Computed values

Within r²SCAN+DMFT at 600 K with a fixed double counting, MnMo5 (#123) (double counting: fixed, bands: r2scan, kelvin: 600) (remark: with mostly assumed scattering) is found to have a paramagnet's electronic thermal conductivity at 600 K by DMFT of 51.5 W/(m K). Within r²SCAN+DMFT at 600 K with a fixed double counting, Ti5Sr5O13 (#2) (double counting: fixed, bands: r2scan, kelvin: 600) (remark: with mostly assumed scattering) is found to have a paramagnet's electronic thermal conductivity at 600 K by DMFT of 4.6 W/(m K). Ru3Co (#65) was studied in r²SCAN+DMFT at 600 K with a fixed double counting (remark: with mostly assumed scattering), where its paramagnet's electronic thermal conductivity at 600 K by DMFT equals 132.7 W/(m K). Within r²SCAN+DMFT at 600 K with a fixed double counting, Tc8Co (I4/mmm) (remark: with mostly assumed scattering) is found to have a paramagnet's electronic thermal conductivity at 600 K by DMFT of 80.7 W/(m K). CuIrO4 (Cmmm) (double counting: fixed, bands: r2scan, kelvin: 600) was studied in r²SCAN+DMFT at 600 K with a fixed double counting (remark: with mostly assumed scattering), where its paramagnet's electronic thermal conductivity at 600 K by DMFT equals 15.3 W/(m K). Os3CoNd2 (#166) was studied in r²SCAN+DMFT at 600 K with a fixed double counting (remark: with mostly assumed scattering), where its paramagnet's electronic thermal conductivity at 600 K by DMFT equals 29.0 W/(m K). CrPdO2 delafossite was studied in r²SCAN+DMFT at 600 K (remark: with mostly assumed scattering), where its paramagnet's electronic thermal conductivity at 600 K by DMFT equals 19.2 W/(m K) and its paramagnet's power factor at 600 K by DMFT equals 4.8 μW/(cm K²). cubic Laves phase LuCo2 (Fd-3m) was studied in r²SCAN+DMFT at 600 K with a fixed double counting (remark: with mostly assumed scattering), where its paramagnet's electronic thermal conductivity at 600 K by DMFT equals 19.8 W/(m K). Within r²SCAN+DMFT at 600 K, cubic VSrO3 (remark: with mostly assumed scattering) is found to have a paramagnet's electronic thermal conductivity at 600 K by DMFT of 18.0 W/(m K). Ga2Fe5Si (#166) (j: 0.3, double counting: fixed, bands: r2scan, kelvin: 600) was studied in r²SCAN+DMFT at 600 K with J = 0.3 eV and a fixed double counting (remark: with mostly assumed scattering), where its paramagnet's electronic thermal conductivity at 600 K by DMFT equals 8.6 W/(m K). Nb4N5 (#87) was studied in r²SCAN+DMFT at 600 K (remark: with mostly assumed scattering), where its paramagnet's electronic thermal conductivity at 600 K by DMFT equals 46.7 W/(m K). Within r²SCAN+DMFT at 600 K with a fixed double counting, CoHfSi (#62) (remark: with mostly assumed scattering) is found to have a paramagnet's electronic thermal conductivity at 600 K by DMFT of 12.3 W/(m K).